| Compound | Space group | Theory | Calculated least direct gap by G0W0 with spin-orbit coupling [eV] | Calculated excess of the least direct gap over the band gap by G0W0 with spin-orbit coupling [eV] |
|---|---|---|---|---|
| KNbCl6 | R-3 | G₀W₀@r²SCAN (with r²SCAN's spin-orbit coupling added) | 4.56 | 0.15 |
| Cs₂SiTe₄ | C2/m | G₀W₀@r²SCAN (with r²SCAN's spin-orbit coupling added) | 2.64 | 0.09 |
| CaHg2O2 | R-3m | G₀W₀@r²SCAN (with r²SCAN's spin-orbit coupling added) | 2.69 | 0.43 |
| KIO₃ | Pna2₁ | G₀W₀@r²SCAN (with r²SCAN's spin-orbit coupling added) | 5.00 | 0.00 |
| TlCl | Cmcm | G₀W₀@r²SCAN (with r²SCAN's spin-orbit coupling added) | 3.87 | 0.13 |
| SnCsBr₂Cl | Pmc2₁ | G₀W₀@r²SCAN (with r²SCAN's spin-orbit coupling added) | 1.98 | 0.00 |
| YBi2O4I | P4/mmm | G₀W₀@r²SCAN (with r²SCAN's spin-orbit coupling added) | 2.56 | 0.27 |
| SnO | Cmce | G₀W₀@r²SCAN (with r²SCAN's spin-orbit coupling added) | 2.72 | 0.40 |
| Al₂Pb₄O₇ | P3̄m1 | G₀W₀@r²SCAN (with r²SCAN's spin-orbit coupling added) | 3.96 | 0.26 |
| K2AlBiH2 | Imm2 | G₀W₀@r²SCAN (with r²SCAN's spin-orbit coupling added) | 2.04 | 0.00 |
| Pb2VO2(SeO3)2Cl | P21 | G₀W₀@r²SCAN (with r²SCAN's spin-orbit coupling added) | 3.33 | 0.06 |
| chalcopyrite MgSiP₂ | - | G₀W₀@r²SCAN | 2.32 | 0.00 |
| hexagonal BaH₂ | - | G₀W₀@r²SCAN (with r²SCAN's spin-orbit coupling added) | 4.58 | 0.98 |
| PbIrRbH₆ | F4̄3m | G₀W₀@r²SCAN (with r²SCAN's spin-orbit coupling added) | 3.28 | 0.27 |
| Pb2Th5O12 | I4/mmm | G₀W₀@r²SCAN (with r²SCAN's spin-orbit coupling added) | 4.00 | 0.29 |
| PtLi₂H₄ | P4₂/mnm | G₀W₀@r²SCAN (with r²SCAN's spin-orbit coupling added) | 4.22 | 0.27 |